Calculations on the initial uptake of BCl3 with no inhibitor on bare Si(100), with buckled dimers (p(2×2)) versus amorphous HfO2 with 6.7 OH per nm² (precursor at 10 Pa) with transition-state theory on r2SCAN+rVV10 (no better than guessing on published processes) (remark: this method missed its lab check on sticking probabilities; first steps on ideal surfaces, not a film's selectivity; one patch of a glass that a learned potential made; this approach missed its lab check on selectivity; uptake on HfO2 may be too high; uptake on bare Si may be too high) yield a log10[r_uptake(bare Si)/r_uptake(HfO2)] at 400 °C of -0.1.
Calculations on Cd_Ga–V_N in wurtzite gallium(III) nitride (P6_3mc) (total magnetic moment 0 μB for q = +2 and 1 μB for q = +1) with HISS (remark: one charge is never the lowest (negative U); from an extrapolated curve; such barriers missed their lab check, and real ones can be far lower) yield a classical barrier for electron capture at charge state +2 (configuration-coordinate diagram) of 1.01 eV.
Calculations on GaEt3 adsorbed on fluorinated bixbyite In2O3(111), with 10.1 F per nm² (0.56 intact molecules per nm²) with RPBE-D3//r2SCAN+rVV10 (remark: not checked against measurements; its spin isn't that in which it was relaxed; the gap nearly closes, so it's sensitive to the cell and method; one of several forms of this termination; at best metastable, as a reacted form is lower in r2SCAN+rVV10) yield an adsorption energy, negative when adsorption is favourable of -1.32 eV.
Calculations on a Ga atom (bonded to 4 O; 3.45 Å from the defect) at an O vacancy (charge +2; the missing O was bonded to 2 In and 1 Ga; nearest metals Ga at 2.1 Å, In at 2.4 Å, In at 2.8 Å, Ga at 3.5 Å and In at 3.8 Å) in melt-quenched amorphous InGaZnO4 (quench rate 270 K/ps) with LAK on r2SCAN geometries (remark: such values missed their lab check; a learned potential made the glass; includes a lasting rearrangement of the glass) yield a ⁷¹Ga quadrupole coupling constant (C_Q) of 20.0 MHz.
With HISS, we obtain for Br on O's site in monoclinic HfO2 (P21/c) (on the O site with 3 Hf neighbours at a mean 2.08 Å, net spin 0 μB at charge +5 and 1 μB at charge +4) (remark: it has rearranged away from the named sites; a lower electronic state was found; one charge is never the lowest (negative U); an unsure charge correction; such barriers missed their lab check, and real ones can be far lower) an electron capture barrier from Marcus theory (initial charge state +5) of 1.22 eV.
Calculations on the reaction O-H* + Ru(EtCp)(dmpd) → O-Ru(EtCp)* + Hdmpd (Ru(EtCp)(dmpd) = (2,4-dimethylpentadienyl)(ethylcyclopentadienyl)ruthenium) at a full inhibitor layer of (dimethylamino)trimethylsilane (bound by SiMe3(NMe2) + H* → SiC3H9* + C2H7N; 0.7 per nm²) on SiOCH model surface of methylated a-SiO2 (2.8 Si-CH3/nm², 1.4 OH/nm²) (lateral cell area: 1.45 nm²) with HSE06-D3(BJ)//r2SCAN+rVV10 (remark: not checked against measurements; one patch of a glass that a learned potential made; the slab may have a lower form; the top may be a constrained point on the way into the layer) yield a TS energy relative to separated reactants of 1.07 eV and a ΔETS, inhibited minus uninhibited surface, each at its best site of 0.74 eV.
Calculations on the point defect Cl_Se in orthorhombic germanium monoselenide (under the most favourable growth conditions for the dopant, Δμ_Cl = -1.44 eV and Δμ_Se = -0.45 eV relative to the elemental phases) with r2SCAN+rVV10 with HSE06 band edges (remark: not checked against measurements) yield a defect formation energy ΔHD,q (q = +1, EF = EV) of 0.17 eV, a defect formation energy ΔHD,q (q = -1, EF = EV) of 2.59 eV and a formation energy (EF = Eg/2) of 0.85 eV.
Calculations on a freestanding NW (wire axis ∥ [111], D = 0.59 nm) of Al (aluminum) (Fm-3m) (12-atom repeat unit) with PBEsol on rescaled r2SCAN geometries (remark: partly reconstructed from the ideal cut) yield a calculated electronic band gap of 0.32 eV. As measured, undoped Al (Fm-3m) has a band gap of 0 eV (a metal, no gap).
With harmonic transition-state theory on rev-vdW-DF2, we obtain for the reaction Cu(CH3N(CH3)CH2CH(CH2)O)(dmap)* → Cu(dmap)* + CH3N(CH3)CH2CH(CH2)O* on Al-terminated θ-CuAl2(001) (dmap: 1-dimethylamino-2-propoxide) (remark: this method missed its lab check on barriers; the surface itself rearranges; the barrier may be too low, as DFT didn't follow the whole path) a log10 of the reverse rate coefficient in s⁻¹ per surface site at 300 °C, for unit coverages of the reacting species of -0.4.
Calculations on the reaction Si-O + HBr → Si-Br + H-O of one molecule with one Si-O bond in amorphous phosphosilicate with a 1:8 phosphorus-to-silicon atom ratio (represented by Si32P4O74) (single 1.63 Å bond picked for low TS energy, attacked Si 4-fold coordinated by O, leaving O 2-fold coordinated by Si, bond angle at that O 126°) with PBE0-D3(BJ) on r2SCAN+rVV10 geometries (remark: barely checked against measurements; the glass is a bond-switching model; probably about 0.2 eV too low, to judge by coupled cluster on molecules; the attacked bond doesn't fully break) yield a transition-state energy relative to the gas-phase molecule and pristine glass of 0.68 eV and a barrier height from the molecule's lowest-energy configuration adjacent to the bond of 1.06 eV.
With r2SCAN+rVV10, we obtain for the band of the rock of CH3 bonded to C (mixed with the rock of CH3 bonded to N; rock of CH2 bonded to C and N; the highest in wavenumber of 4 such; 2 modes per cell) at the reacting site after the step Hf(NEtMe)4 → Hf(NEtMe)3* + NEtMe* on bare (0001) facet of β-phase Si3N4 (lateral cell size 1.5 nm²) (remark: not checked against measurements; the product may have lower forms) an infrared intensity per cell for polarization perpendicular to the surface of 6.3 km/mol.
With rev-vdW-DF2 on r2SCAN+rVV10 geometries, we obtain for one NH3 molecule in amorphous SiBCN with 8% H (modelled as Si28B24N54C8H10) (remark: not checked against measurements; the glass is a bond-switching model; for the intact gas, which may also react with the glass; in some cells the gas only turns or shifts at the saddle, or the barrier is only a lower bound for its path, or a lower path may be missing, or counted from a lower form of the glass) an activation energy for permeation, from the gas phase to the top of the easiest path through the glass (median of 5 cells) of 0.71 eV and a diffusion energy barrier ΔE_diff (top of the easiest pathway through the glass, with the lowest-energy site as zero), median value for 5 cells of 2.69 eV.
Calculations on the reaction Ta(N(CH3)2)4(NH)* → Ta(HN(CH3)2)(N(CH3)2)3N* on N-terminated ε-TaN(10-11) with optB88-vdW//rev-vdW-DF2 (remark: the same calculation in rev-vdW-DF2 missed its lab check) yield a barrier height from the adsorbed reactant to the transition state of 0.66 eV.
Calculations on the reaction RuF* → Ru* + F* on Ru(0001) precovered with 23.6 B per nm² (1.02 nm² cell) with r2SCAN+rVV10//rev-vdW-DF2 (remark: the same calculation in rev-vdW-DF2 missed its lab check on clean surfaces' barriers; the surface itself rearranges; the layer rearranges into a lower form than its reference; the layer has a lower arrangement that the search missed; the search may have missed a lower arrangement of the layer; only an estimate, as no saddle converged) yield a reverse activation energy relative to the separately adsorbed products of 0.63 eV.
With r2SCAN+rVV10, we obtain for PhSH adsorbed on bare Mo(110) (coverage 0.89 per nm², reacted: split into C6H5S (on Mo) and H (on Mo), 1 S-H bond opened) (remark: this method missed its lab check; other products may be lower) an E_ads for reactive adsorption from the gas phase (negative if exothermic) of -5.68 eV.
Calculations on an O atom (neighbours Ga at 1.86 Å (which has 3 O), Ga at 1.88 Å (4 O), In at 2.25 Å (6 O); 2.88 Å from the defect) at an O vacancy (charge +1; the missing O was bonded to 1 In and 2 Ga; nearest metals Ga at 1.8 Å, Ga at 1.9 Å, In at 2.0 Å, Ga at 3.0 Å and Ga at 3.3 Å) in a-In-Ga-O (cation ratio In:Ga = 1:2) with LAK on r2SCAN geometries (remark: not checked against measurements; a learned potential made the glass; this form is never the stable one in HSE06) yield an A_iso(¹⁷O) of -61.0 MHz, a ¹⁷O hyperfine coupling Axx (smallest-magnitude principal value) of -51.1 MHz, a principal ¹⁷O hyperfine coupling constant of intermediate magnitude of -51.5 MHz and a ¹⁷O HFC tensor principal value of greatest magnitude of -80.3 MHz.
Calculations on the reaction SiClCH2CHCH2* → SiCH2CHCH2* + Cl* on Si-terminated CoSi2(111) with r2SCAN+rVV10//rev-vdW-DF2 (remark: the same calculation in rev-vdW-DF2 missed its lab check; the saddle has no imaginary mode on a rigid slab) yield a barrier height from the adsorbed reactant to the transition state of 1.11 eV.
Calculations on pseudomorphic Al0.25Ga0.75N/GaN(0001) heterostructure (IF1, GaN(0001) Ga-face/Al0.25Ga0.75N) with hybrid DFT (HSE06) (remark: the alloy is an ordered stand-in; this method missed its lab check) yield a valence band offset (VBM of GaN less that of Al0.25Ga0.75N) of 0.22 eV.
Calculations on COOH adsorbed on Co(0001) with r2SCAN+rVV10//rev-vdW-DF2 (remark: the same calculation in rev-vdW-DF2 missed its lab check) yield a formation energy E_f with respect to gaseous H2O, CH4 and H2 of 1.58 eV.
Calculations on charge-compensated Bi-doped tetragonal ZrO2 (P42/nmc) with Bi on 18.8% of cation sites and vacancies on 4.69% of O sites (fully relaxed, single Zr26Bi6O61 SQS) with hybrid DFT (HSE06) (remark: not checked against measurements; the tetragonal cell is distorted, and is tetragonal only on average) yield a min(apc, bpc, cpc) of 5.163 angstrom, a middle pseudocubic lattice parameter of 5.180 angstrom and a largest of the three pseudocubic cell lengths of 5.251 angstrom.
Calculations on the first transition state in the aqueous oxidation of the Si-H bond of Si(OSiH3)3-H (a cluster model of silicon's native oxide) by H2O2 with HCl (3 further explicit waters, etchant at 1 mol/L, its parts already together, multistep oxidation; at this point: Si-O forms and H transfer) with ωB97M-V/SMD//B3LYP-D4 yield a Wiberg bond order between the central Si and the leaving H of 0.81, an IAO partial charge of the central Si of 1.61 e, an IAO charge q(H) of the leaving atom of -0.21 e and a Wiberg bond index of the forming Si–O bond of 0.35.
With r2SCAN+rVV10//rev-vdW-DF2, we obtain for CNH2* -> NH2* + C* at the Si-terminated tetragonal MoSi2 (112) surface (remark: not checked against measurements; the surface itself rearranges) a reaction energy with each species adsorbed separately of -0.33 eV.
Calculations on O interstitial near the amorphous HfO2/amorphous InGaZn4O7 interface (host a-HfO2, depth from interface 1: 1.2 Å, bonded neighbors: 2 O at q = +2, 2 Hf and 1 Zn at q = -2) with DFT (r2SCAN) (remark: one site in one model; a metastable level in HSE06; the glass itself may hold the carrier; includes a wider rearrangement of the stack; the defect moves or rebonds away from this site; the same calculation in HSE06 missed its lab check) yield an ε(-1/-2) − E_VBM, a-InGaZn4O7 of 0.96 eV.
Calculations on a Ga atom (bonded to 4 O; 2.60 Å from the defect) at an O vacancy (charge +2; the missing O was bonded to 3 Ga; nearest metals Ga at 2.4 Å, Ga at 2.5 Å, Ga at 2.6 Å, Ga at 3.5 Å and Ga at 3.5 Å) in Ga2O3 in the amorphous state with DFT (r2SCAN) (remark: such values missed their lab check; a learned potential made the glass; includes a lasting rearrangement of the glass) yield a ⁷¹Ga quadrupole coupling constant (C_Q) of 14.8 MHz and a quadrupolar asymmetry parameter ηQ of 0.30.
Calculations on an In atom (bonded to 6 O; 2.98 Å from the defect) at interstitial H (charge -1; as a hydroxyl; nearest metals Zn at 2.2 Å, In at 2.4 Å, Zn at 2.5 Å, In at 2.6 Å and Zn at 2.6 Å) in a-In-Zn-O (cation ratio In:Zn = 1:3) with LAK on r2SCAN geometries (remark: such values missed their lab check, which had only other elements; a learned potential made the glass; it may ionize in a larger cell; metals trap two of the electrons, and in HSE06 such forms are almost never as stable as charge +1; includes a lasting rearrangement of the glass; the sign means little, as η is near 1) yield a C_Q (e²qQ/h) of ¹¹⁵In of -78 MHz.
Calculations on the gas-phase dissociative ionization e⁻ + GaHEt → GaH⁺ + C2H5 + 2 e⁻ with CCSD(T)//ωB97X-D3(BJ) (remark: not checked against measurements) yield a thermodynamic threshold (T = 0 K) of 9.74 eV.
With PBEsol ΔSCF on r2SCAN geometries, we obtain for Ga_Al–V_Al in α-aluminium oxide (R-3c) (charge -3, atom: Ga with 6 O at 1.80 to 2.18 Å, part of the defect) (remark: such values missed their lab check, which had only other elements) a Ga 2p core-level binding energy shift relative to substitutional Ga on the Al site in charge state 0 of -1.10 eV.
Calculations on Ti_Si in ScSi(010) (Sc-terminated, site depth 0.4 Å) (axes c < a < b) with RPBE on rescaled rev-vdW-DF2 geometries (remark: the same calculation in rev-vdW-DF2 missed its lab check on pure metals; magnetic, but relaxed without spin; reference state: run without spin, though it may be magnetic) yield a segregation energy E_seg with respect to the same type of site at a depth of 5.4 Å (negative if this site is favoured) of -0.26 eV.
With hybrid DFT (HSE06), we obtain for Zn on Si's site next to interstitial C in diamond cubic Si (Fd-3m) (charge -1, spin 1/2, about C2v symmetry, nucleus: Si with 4 Si at 2.33 to 2.36 Å, 3.19 Å from the atom with the most spin, mean of 4 alike) (remark: a lower, rearranged state exists; the isotropic part lacks core polarization) a ²⁹Si isotropic hyperfine coupling constant of -38.5 MHz and a silicon-29 dipolar hyperfine coupling constant (A∥ − A_iso)/2 of -3.27 MHz.
With DFT (r2SCAN), we obtain for an O atom (bonded to 1 In and 2 Ga at 1.81 to 2.16 Å) (the lower in coupling of 2 such) in amorphous In-Ga oxide (In:Ga = 1:1) (defect-free, quenched sample 4) (remark: such values missed their lab check; a learned potential made the glass) a ¹⁷O C_Q of 3.96 MHz and a quadrupolar asymmetry parameter ηQ of 0.36.
Calculations on NH3 adsorbed on the (111) face of rhodium already covered with 1.3 cyclopentadienyl ligands per square nanometer (simulation cell of 1.57 nm² in the surface plane) with optB88-vdW//rev-vdW-DF2 (remark: the same calculation in rev-vdW-DF2 missed its lab check on clean surfaces; the clean surface's cell may differ in width) yield an adsorption energy relative to that on the clean surface (positive = destabilized) of 0.16 eV.
With ωB97M-V/SMD//B3LYP-D4, we obtain for aqueous acid attack by H3O⁺ on cluster-modeled low-k organosilicate (Si(OH)3-CH3) with hydrolytic Si-C bond rupture (dissociative route in 1 M etchant with 3 extra explicit solvent waters) (remark: this method missed its lab check; no saddle was found, so a constrained structure stands in for it; probably too high, as the hydronium must stay beside the bond) a free energy of the second transition state (formation of the Si–O bond) relative to the isolated reactants at 25 °C of 143.5 kJ/mol.